Computed values

Calculations on cubic CdF2(111) covered by cubic LuS(100) with r2SCAN+rVV10 with HSE06 band edges (remark: this method failed a lab check: a barrier's change between two metals on one substrate) yield an electron barrier of 0.0471 eV and a hole barrier of 5.18 eV.